First-principles data

According to harmonic transition-state theory on rev-vdW-DF2, TaI₅(ad) + Al(N(CH₃)₂)3(ad) → TaI₄(ad) + Al(N(CH₃)₂)3I(ad) on Al₃Ta(110) (Al-terminated) (remark: this method missed its lab check on barriers) has a log10 of the forward rate coefficient in s⁻¹ per surface site at 200 °C, for unit coverages of the reactants of 1.9, a log10 of the forward rate coefficient in s⁻¹ per surface site at 300 °C, for unit coverages of the reactants of 3.8, a log10 of the forward rate coefficient in s⁻¹ per surface site at 400 °C, for unit coverages of the reactants of 5.2 and a log10 of the reverse rate coefficient in s⁻¹ per surface site at 300 °C, for unit coverages of the reacting species of -2.0.
According to harmonic transition-state theory on rev-vdW-DF2, cyclo[C(C)CHCHCHCH](ads) → CHCHCHCHCC(ads) on Mo(110) (remark: this method missed its lab check on barriers) has a lg(k_fwd/s⁻¹) at 200 °C of 9.1, a lg(k_fwd/s⁻¹) at 300 °C of 9.8, a lg(k_fwd/s⁻¹) at 400 °C of 10.3 and a common logarithm of the rate constant of the back reaction in s⁻¹ at 300 °C of 4.5.
At the harmonic transition-state theory on rev-vdW-DF2 level, *CH₂N → *HCN + *H over Ir(111) (remark: this method missed its lab check on barriers; the saddle is mainly another motion than the bond's breaking) shows a lg(k_fwd/s⁻¹) at 200 °C of 3.0, a lg(k_fwd/s⁻¹) at 300 °C of 4.8, a lg(k_fwd/s⁻¹) at 400 °C of 6.0 and a log10 of the reverse rate coefficient in s⁻¹ per surface site at 300 °C, for unit coverages of the reacting species of 5.5.
According to harmonic transition-state theory on r²SCAN+rVV10//rev-vdW-DF2, cyclo[CH₂CH₂CH₂CH₂CHCH]* → cyclo[CH₂CH₂CH₂CHCHCH]* + H* on the Si-terminated (110) surface of Mo₅Si₃ (remark: the same calculation in rev-vdW-DF2 missed its lab check on barriers) has a lg(k_fwd/s⁻¹) at 200 °C of 5.2, a lg(k_fwd/s⁻¹) at 300 °C of 6.5, a lg(k_fwd/s⁻¹) at 400 °C of 7.4, a log10 of the reverse rate coefficient in s⁻¹ per surface site at 300 °C, for unit coverages of the reacting species of 7.9 and a log₁₀ of the surface reaction probability per collision from the gas phase at 300 °C of 0.0.
According to harmonic transition-state theory on RPBE//rev-vdW-DF2, the cleavage of adsorbed CH₃C into CH₃* and C* at the PtSi(011) surface terminated by Si atoms (Miller indices for b < a < c) (remark: the surface itself rearranges) has a lg(k_fwd/s⁻¹) at 200 °C of -13.6, a lg(k_fwd/s⁻¹) at 300 °C of -8.8 and a lg(k_fwd/s⁻¹) at 400 °C of -5.4.
At the harmonic transition-state theory on rev-vdW-DF2 level, the reaction SiClF3* → SiF3* + Cl* on Si/Ti-terminated C54-TiSi2(131) (axes a < b < c) (remark: this method missed its lab check on barriers) shows a lg(k_fwd/s⁻¹) at 200 °C of 11.2, a lg(k_fwd/s⁻¹) at 300 °C of 11.4, a lg(k_fwd/s⁻¹) at 400 °C of 11.6, a log10 of the reverse rate coefficient in s⁻¹ per surface site at 300 °C, for unit coverages of the reacting species of -5.1 and a log₁₀ of the surface reaction probability per collision from the gas phase at 300 °C of -0.2.
According to harmonic transition-state theory on r²SCAN+rVV10//rev-vdW-DF2, the H-transfer step CH₃CH₂OH(ad) + hfac(ad) → CH₃CH₂O(ad) + hfacH(ad) on the (111) facet of Cu (Hhfac: hexafluoroacetylacetone (enol), hfac: hexafluoroacetylacetonate) (remark: the same calculation in rev-vdW-DF2 missed its lab check on barriers; a lower minimum lies just before the saddle) has a log10 of the forward rate coefficient in s⁻¹ per surface site at 200 °C, for unit coverages of the reactants of 9.8, a log10 of the forward rate coefficient in s⁻¹ per surface site at 300 °C, for unit coverages of the reactants of 10.0 and a log10 of the forward rate coefficient in s⁻¹ per surface site at 400 °C, for unit coverages of the reactants of 10.1.
At the harmonic transition-state theory on r²SCAN+rVV10//rev-vdW-DF2 level, CH₃CH₂CHC(ads) → CH₃CHCHC(ads) + H(ads) on Al-terminated RuAl(100) (remark: the same calculation in rev-vdW-DF2 missed its lab check on barriers) shows a lg(k_fwd/s⁻¹) at 200 °C of 0.0, a lg(k_fwd/s⁻¹) at 300 °C of 2.2, a lg(k_fwd/s⁻¹) at 400 °C of 3.8 and a log10 of the reverse rate coefficient in s⁻¹ per surface site at 300 °C, for unit coverages of the reacting species of 3.0.